| Compound | Space group | Case | Functional | Remark | Result |
|---|---|---|---|---|---|
| amorphous SiO2 with 4.1 OH per nm² | - | reaction [C6H4N3]* + HfCp(NMe2)3 → NMe2* + [C6H4N3]Hf(C5H5)(NMe2)2 (HfCp(NMe2)3 = (cyclopentadienyl)tris(dimethylamido)hafnium) at a full inhibitor layer of benzotriazole (bound by benzotriazole + OH* → C6H4N3* + H2O; 2.1 per nm²), less one molecule per cell,, 1.45 nm² cell, gas at 10 Pa | transition-state theory on HSE06-D3(BJ)//r²SCAN+rVV10 | not checked against measurements; an unconfirmed saddle; one patch of a glass that a learned potential made; the reference layer relaxed to a lower form; the slab has a lower form; with estimated vibrations | log10 of the net rate per site in s⁻¹, ignoring competing reactions (150 °C) -5.4; log10 of the net rate per site in s⁻¹, ignoring competing reactions (250 °C) -5.3; log10 of the net rate per site in s⁻¹, ignoring competing reactions (350 °C) -5.3 |
| amorphous WO3, OH coverage 4.1 nm⁻² (native WOx model) | - | HfCl4 adsorbed on a full inhibitor layer of (dimethylamino)trimethylsilane (bound by SiMe3(NMe2) + H* → SiC3H9* + C2H7N; 2.7 per nm²), surface cell area 1.46 nm² | transition-state theory on HSE06-D3(BJ)//r²SCAN+rVV10 | not checked against measurements; one patch of a glass that a learned potential made; with estimated vibrations | log10 of the rate constant of molecular desorption in s⁻¹ (150 °C) 11.2; log10 of the rate constant of molecular desorption in s⁻¹ (250 °C) 12.2; log10 of the rate constant of molecular desorption in s⁻¹ (350 °C) 12.9 |
| wurtzite beryllium monoxide | - | point defect S_O, uncharged | hybrid DFT (HSE06) | - | distance from S to Be (the 3 nearest Be) 1.90 Å; stretching force constant between S and Be (the 3 nearest Be) 12.7 eV/Å²; distance from S to Be (the 4th nearest Be) 1.93 Å; stretching force constant between S and Be (the 4th nearest Be) 10.6 eV/Å² |
| Fe adatom on a free-standing h-BN monolayer with a 21.8° 5-7 grain boundary with N-N bonds | - | adsorbed from above, 96-atom sheet supercell | HSE06+rVV10 on r²SCAN+rVV10 geometries | the cell has a second, opposite boundary | highest filled level relative to the vacuum (on the atom's side) -4.16 eV; lowest empty level relative to the vacuum (on the atom's side) -2.04 eV |
| gas-phase dissociative ionization e⁻ + Ru(allyl)(CO) → Ru(CO) + allyl⁺ + 2 e⁻ | - | - | CCSD(T)//ωB97X-D3(BJ) | not checked against measurements; some of this molecule's thresholds have a large triples correction | thermochemical threshold energy at 0 K 11.10 eV |
| fully H-covered Si(110) (one terminal H per top Si) | - | Si atom (in C3H9Si; bonded to 3 C, and to Si of the surface) of the adsorbed product of the step Si-H* + SiMe3(NMe2) → Si-SiMe3* + HNMe2, 0.80 nm⁻² coverage | PBEsol ΔSCF on r²SCAN+rVV10 geometries | its lab check passed, but had no case like this; the product may have lower forms | core-level Si 2p3/2 binding energy (from the vacuum level of the adsorbate-free surface, calibrated to one measured line) 104.60 eV; core-level Si 2p3/2 binding-energy shift (relative to the substrate's own line) 0.57 eV |
| a free-standing (001) film of 4 cation layers cut from polar orthorhombic (Pca21) Hf0.5Zr0.5O2 | - | polar axis c, Hf and Zr in alternate planes, with 1 × (F⁻ added on the positive face and O replaced by F on the negative face) per 26 Å² cell | one-shot HSE06 on r²SCAN+rVV10 orbitals and geometries | this method missed its lab check; the k-mesh can miss a band edge | ionisation energy (from the bulk band edge, polarization's positive face) 7.68 eV; ionisation energy (from the bulk band edge, polarization's negative face) 8.69 eV |
| reaction TaCl5(g) + e⁻ → TaCl4⁺(g) + Cl⁻(g) + e⁻ | - | - | ωB97M-V//ωB97X-D3(BJ) | not checked against measurements | thermochemical threshold energy at 0 K 7.19 eV |
| magnesium–selenium neutral-atom pair in isolation | - | lowest unrestricted SCF solution located | scalar-relativistic r²SCAN | - | expectation value of S² (1.8 Å apart) 0.00; expectation value of S² (2 Å apart) 0.00; expectation value of S² (2.2 Å apart) 0.00 |
| the reaction Ru(C6H6)(tmm)(g) + 11 O3(g) → Ru(s) + C6H6(g) + 4 CO2(g) + 11 O2(g) + 3 H2O(g) | - | tmm: trimethylenemethane | r²SCAN+rVV10//rev-vdW-DF2 | this method missed its lab check, putting depositions too far uphill | electronic reaction energy -44.23 eV; reaction free energy with each gas at 1 bar (200 °C) -48.87 eV; reaction free energy with each gas at 1 bar (300 °C) -49.88 eV; reaction free energy with each gas at 1 bar (400 °C) -50.86 eV |
| La/V co-substituted anatase TiO2 with 1 La and 1 V on the Ti sublattice per 8 f.u. | - | lowest-energy ordering found, stress-free Cm structure, ideal anatase setting with a ≤ b, clamped single-domain response at 0 K | DFT (LDA) | the same calculation in r2SCAN+rVV10 missed its lab check; functionals disagree over twofold along one direction; functionals give different space groups; the cell is polar, so this may be a frozen ferroelectric's response | mean static permittivity 43.7; static permittivity along a 42.6; static permittivity along b 66.4; static permittivity along c 22.2 |
| gas-phase dissociation GeH2Me⁺ → GeH2⁺ (as loosely held pieces) + CH3 | - | - | ωB97M-V//ωB97X-D3(BJ) | not checked against measurements | dissociation energy at 0 K 3.60 eV |
| surface reaction MoOCl4(ads) + SiH3(ads) → MoOCl3(ads) + SiH3Cl(ads) on Si-terminated tetragonal MoSi2(112) | - | - | optB88-vdW//rev-vdW-DF2 | the same calculation in rev-vdW-DF2 missed its lab check; the surface itself rearranges; the path may rise further; only an estimate, as no saddle converged | activation barrier from the separately adsorbed reactants 0.63 eV |
| initially bare β-Si3N4(10-10), after replacing 2.3 N per nm² by 3 F each | - | 1.32 nm² cell | RPBE//r²SCAN+rVV10 | a rebuilt layer, which a real surface needn't reach | shift of the vacuum level from the unmodified surface (against the potential deep in the slab) 0.88 eV |
| formation of Al(CH3)2 and H2 from AlH(CH3)2 and a free H atom via gas-phase abstraction | - | - | PW6B95-D3(BJ)//ωB97X-D3(BJ) | the same calculation in ωB97M-V missed its lab check on activation energies | activation enthalpy at 298 K (from separated reactants, doublet path) -45.0 kJ/mol |
| bare Ru(0001) vs. a-SiO2 (4.1 OH/nm²) | - | initial uptake of (2,4-dimethylpentadienyl)(ethylcyclopentadienyl)ruthenium after the inhibitor 3-hexyne (100 Pa; a full layer wherever it stays), P_prec = 10 Pa | transition-state theory on optB88-vdW//r²SCAN+rVV10 (no better than guessing on published processes) | r2SCAN+rVV10 missed its lab check on sticking probabilities; first steps on ideal surfaces, not a film's selectivity; one patch of a glass that a learned potential made; the slab has a lower form; this approach missed its lab check on selectivity; uptake on Ru(0001) is rough; uptake on SiO2 is rough | log10 of the uptake rate on Ru(0001) over that on SiO2 (250 °C) -14.7; log10 of the uptake rate on Ru(0001) over that on SiO2 (350 °C) -13.3 |
| N_O in amorphous In-Ga oxide (In:Ga = 1:1) | - | where the host O had one 2.02 Å bond to Ga and three bonds to In of 2.09, 2.17 and 2.33 Å | DD-PBE0 | a learned potential made the glass; not checked against measurements, and a related check on crystals missed; one site in one model | transition level below conduction band (+1/-1) 1.88 eV; transition level above valence band (+1/-1) 1.90 eV |
| the gas-phase abstraction SiH3N(CH3)2 + CH3 → SiH3N(CH2)(CH3) + CH4 | - | - | PBE0-D3(BJ)//ωB97X-D3(BJ) | the same calculation in ωB97M-V missed its lab check on activation energies | activation enthalpy at 298 K (from separated reactants, doublet path) 20.0 kJ/mol |
| copper dialuminide (CuAl2) | No. 140 | point defect In_Cu | optB86b-vdW on r²SCAN geometries | not checked against measurements | solution energy (against bulk In and bulk Cu) 1.83 eV |
| SiH2F2* → SiHF2* + H* on the Si-terminated TaSi2(10-12) surface | - | - | optB88-vdW//rev-vdW-DF2 | the same calculation in rev-vdW-DF2 missed its lab check | activation barrier from the adsorbed reactant 0.11 eV; energy of the transition state relative to the gas-phase reactant -0.56 eV |
| amorphous In-Ga oxide (In:Ga = 1:2) | - | O atom (bonded to 1 In and 2 Ga; 3.36 Å from the defect) (the lower in coupling of 2 such) at an O vacancy (charge 0; the missing O was bonded to 1 In and 2 Ga; nearest metals Ga at 1.6 Å, Ga at 1.7 Å, In at 2.2 Å, In at 3.3 Å and Ga at 3.5 Å) | DFT (r2SCAN) | such values missed their lab check; a learned potential made the glass | quadrupole coupling C_Q of ¹⁷O -5.41 MHz; field-gradient asymmetry η 0.76 |
| ZB indium monophosphide | - | point defect P_i, in the q = -1 charge state | DFT (r2SCAN) | - | Bader charge of In (mean over 2 atoms 4.7 Å from the defect's centre) 0.83 e; Bader charge of In (mean over 2 atoms 4.8 Å from the defect's centre) 0.83 e |
| bare (111) face of platinum | - | reaction Ru(tmm)(CO)3 → Ru(tmm)(CO)2* + CO* (Ru(tmm)(CO)3 = tricarbonyl(trimethylenemethane)ruthenium), at a gas pressure of 10 Pa, in a 1.07 nm² simulation cell | transition-state theory on optB88-vdW//r²SCAN+rVV10 | r2SCAN+rVV10 missed its lab check on sticking probabilities; its electronic state is in doubt; the adsorbed molecule has a nearly broken bond | log10 of the rate constant of the reaction from the adsorbed state in s⁻¹ (250 °C) 10.5 |
| slab model of the tetragonal ZrO2 (112) surface (P42/nmc, free-standing, 5 cation layers) | - | indexed with a = 3.6 Å, b = 3.6 Å, c = 5.2 Å, no adsorbates, symmetry imposed | r²SCAN on r²SCAN+rVV10 geometries | not checked against measurements; keeps its phase only while its symmetry is held | surface energy (mean of both faces) 1.75 J/m²; energy relative to the bulk monoclinic (P21/c) phase 887.7 meV per cation; magnitude of the difference between its faces' vacuum levels 0.00 eV |
| near-interfacial V_O defect with one N atom added, a-Al2O3 on a-InGa3Zn2O8 | - | 1.1 angstroms inside the InGa3Zn2O8 (amorphous) from interface 1 | hybrid DFT (HSE06) | one site in one model; a lower structure may be missing; includes a wider rearrangement of the stack; an unsure charge correction; its depth differs with its charge; not checked against measurements | binding energy (positive if bound) relative to a free N atom (Fermi level at the VBM of amorphous InGa3Zn2O8) 6.13 eV; binding energy (positive if bound) relative to a free N atom (Fermi level at mid-gap of amorphous InGa3Zn2O8) 3.27 eV |
| a-InGaZnO4 with OH coverage of 6.9 nm⁻² | - | C atom (in CO2; bonded to 2 O, and to O of the surface) of reacted CO2 (turned into CHO3 (with OH from the slab, on In and Zn)), 0.86 nm⁻² coverage | r²SCAN on r²SCAN+rVV10 geometries | one small patch, and a learned potential made the glass; the surface is metastable, as it has a lower form; other products may be lower; less sure, as electrons probably drifted into a level that the hole pulls down | Bader charge of C (with the core hole, counting its charge) 0.99 e; adsorbate's gain of Bader electrons with the core hole (which overstates the charge transfer) 0.94 |
| O out-diffusion at the Cu(100) surface | - | 1.7 O atoms/nm², from the most stable subsurface site within 2.15 Å of the surface to the most stable surface site | r²SCAN+rVV10 on rescaled rev-vdW-DF2 geometries | - | overall barrier (without zero-point energy) 0.04 eV |
| wet-chemical step in which aqueous OH⁻ breaks the Si-F bond on post-halogen-etch silicon (modeled as the cluster Si(SiH3)3-F) | - | 2 additional explicit water molecules, 1 M etchant, associative mechanism | ωB97M-V/SMD//B3LYP-D4 | this method missed its lab check | electronic energy of the reactant complex relative to the separated reactants -19.8 kJ/mol; electronic energy of the intermediate relative to the separated reactants (adduct) -90.7 kJ/mol; electronic energy of the second transition state relative to the separated reactants (Si-F breaks) -82.9 kJ/mol; electronic energy of the product complex relative to the separated reactants -102.5 kJ/mol |
| gaseous MoO2Cl(NEtMe)⁻ | - | doublet, anion of: chloro(ethylmethylamido)dioxomolybdenum | ωB97X-D3(BJ) | - | Hirshfeld charge on the Mo atom 0.69 e; Hirshfeld charge on each O atom -0.49 e; Hirshfeld charge on the Cl atom -0.36 e; Hirshfeld charge on the ethylmethylamido ligand -0.35 e; Hirshfeld spin population on the Mo atom 0.78; Hirshfeld spin population on each O atom 0.02 |
| ScBr2(ads) → ScBr(ads) + Br(ads) on Al3Sc(111) with mixed Al/Sc termination | - | - | RPBE//rev-vdW-DF2 | this method puts whole depositions too far uphill | reaction energy (each species adsorbed separately) 0.88 eV |
| Si(NH2)3–NHSi(CH3)3 + H3O⁺(aq) (Si–N acid hydrolysis, SiCN cluster model) | - | 3 additional explicit water molecules, 1 M etchant, associative mechanism | ωB97M-V/SMD//B3LYP-D4 | this method missed its lab check; probably overstates the barrier, as another protonated group would leave first; ωB97M-V's Si-N barriers are far below those from measured etch rates | gas-phase electronic part of the Gibbs energy barrier at 25 °C 40.4 kJ/mol; continuum solvation part of the Gibbs energy barrier at 25 °C 22.5 kJ/mol; zero-point part of the Gibbs energy barrier at 25 °C -11.1 kJ/mol; thermal enthalpy part of the Gibbs energy barrier at 25 °C -3.0 kJ/mol; entropic (-TΔS) part of the Gibbs energy barrier at 25 °C 8.5 kJ/mol |
| the gas-phase reaction WCl5(py) → WCl5 + pyridine | - | py: pyridine | CCSD(T)//PBE0-D3(BJ) | spin-orbit coupling is treated only roughly | bond dissociation enthalpy at 298 K 127.2 kJ/mol |